First-principles data

Crystal; Symmetry; Case; Theory; Remark; Result
PdNi4Cu4; I4/mmm; (110) surface, 10.7 Å film; r2SCAN+rVV10; -; work function 4.72 eV
Ba2LaTaO6; R-3, #148; substitutional Y on the Ba site, 7.14% Y doping; r2SCAN; -; "lattice constant a 6.138 Å; lattice constant c 14.76 Å; mean distance from the doped site to its 3 nearest neighbours 2.330 Å; change in volume per atom -0.897 %"
RuCoNi2(11-20); P-6m2, #187; film thickness 6.4 Å; HISS; doubtful: the run may have ended in a false, metastable or unconverged electronic or spin state; net magnetic moment 1.33 μB per atom
Ni5Cu3Au; Imm2, #44; -; EAM (force field); -; "shear modulus (Hill average) 58.91 GPa; Young's modulus (Hill average) 154.7 GPa; highest zone-centre vibration of the computed cell 260.1 cm⁻¹; energy of mixing from Ni5Cu4 and Ni5Au4 in the I4/mmm structure -17.20 meV/atom; Poisson's ratio (Hill average) 0.313; longitudinal speed of sound in a polycrystal 4.507 km/s"
NbRu2RhAl2; P4mm, #99; substitutional Ag on the Ru site (14-fold site), on 1 of 8 sublattice sites; PET-OMat-S (machine-learned potential); -; substitution energy 1.61 eV
GaSb(100); I-4m2, #119; film thickness 8.2 Å; HSE06; doubtful: it includes the strain energy of another functional's geometry; surface energy 0.44 J/m²
Mg2ZnN2(100); C2/m, #12; film thickness 9.3 Å; r2SCAN+D3(BJ)-ATM; -; ionization potential 4.75 eV
Ti4WAl2C3; R3m, #160; neutral W-on-Al antisite defect (next to 6 Al and 6 Ti), vs. pure elements, 40 atoms/cell; HSE06; doubtful: it includes the strain energy of another functional's geometry; formation energy 2.62 eV
CdZn2SSe2(100); I-4m2, #119; film thickness 10.0 Å; SCAN+rVV10; -; ionization potential 5.89 eV
ZrTaNi2Ge4; P4mm; -; PBEsol; -; density of states within about 0.4 eV of the Fermi level 0.614 states/eV per atom
As4O2Se3S; Cm, #8; -; HSE06+D3; -; mean electron effective mass 0.40 electron masses
InAl2B2As5; R3m, #160; -; HSE06; doubtful: it includes the strain energy of another functional's geometry; formation energy -0.07 eV per atom
wurtzstannite Cu2MnGeS4; -; neutral Cu-on-Ge antisite defect, supercell of 32 atoms; r2SCAN; -; "net spin moment of the cell 17 μB; largest spin moment on one atom 4.196 μB"
TiZn(101); P4/mmm, #123; film thickness 9.0 Å; r2SCAN+rVV10; -; density of states within about 0.2 eV of the Fermi level 1.236 states/eV per atom
3C-SiC; -; substitutional Fe on the Si site, on 1 of 27 sublattice sites; r2SCAN; -; substitution energy 3.73 eV
MgLaPdSi2(100); I-4m2, #119; film thickness 6.3 Å; PBEsol; -; surface energy 1.54 J/m²
Hf4Zr4MoW3Ir4; P-43m, #215; -; r2SCAN-L; -; "density of states within about 0.4 eV of the Fermi level 0.843 states/eV per atom; energy of mixing from HfZrMoIr and HfZrWIr in the F-43m structure 0.421 meV/atom"
Mg11ZnSc; C2/m, #12; -; r2SCAN+rVV10; -; density of states within about 0.4 eV of the Fermi level 0.400 states/eV per atom
Ca2SnSiO6; C2/m, #12; -; WC; -; formation energy -2.67 eV per atom
BaRh2In9; P6/mmm; Hg substituting for In (10-fold site), 1 in 18; HSE06; -; density of states within about 0.4 eV of the Fermi level 0.207 states/eV per atom
Y6As2SbBi3; P-1; Ca substituting for Y (next to 3 As and 3 Bi), 1 in 18; r2SCAN; -; density of states within about 0.4 eV of the Fermi level 0.165 states/eV per atom
V2AgS4; Imm2, #44; -; PBEsol+DMFT; -; "largest lasting moment of a d shell in the paramagnet 0.496 μB; largest instantaneous moment of a d shell 1.848 μB; mass enhancement of the quasiparticles 1.562"
BaPt3(11-20); R-3m, #166; film thickness 9.1 Å; r2SCAN+SOC; doubtful: it includes the strain energy of another functional's geometry; surface energy 1.34 J/m²
beta-SrCN2(11-20); -; film thickness 3.9 Å; SG4; -; calculated smallest direct gap 3.215 eV
Ni2AgSn(100); Ama2, #40; film thickness 6.6 Å; r2SCAN+SOC; -; density of states within about 0.2 eV of the Fermi level 0.665 states/eV per atom
BaCu4P2; R-3m, #166; substitutional Cd on the Cu site (6-fold site), on 1 of 16 sublattice sites; PBEsol; -; density of states within about 0.4 eV of the Fermi level 0.258 states/eV per atom
In2GaAlTe4(100); C2, #5; film thickness 17.6 Å; r2SCAN; -; ionization potential 5.09 eV
Sc5ZrAu4(110); P4/mmm, #123; film thickness 4.7 Å; PET-OMat-S (machine-learned potential); -; surface energy 1.03 J/m²
Zr3Ga5; Cmcm, #63; substitutional Ti on the Zr site (9-fold site), on 1 of 12 sublattice sites; vdW-DF2; -; density of states within about 0.4 eV of the Fermi level 0.443 states/eV per atom
TiNbGa6; P4/mmm, #123; -; r2SCAN; -; "lattice constant a 3.770 Å; lattice constant c 8.751 Å"
VIr2; I41/amd; (001) surface, 11.5 Å film; PBEsol+DMFT; -; calculated band gap 0.00 eV
TiWB2; Amm2; neutral Ti-on-W antisite, 28-atom cell, from the pure elements; SevenNet-0 (machine-learned potential); -; formation energy -0.79 eV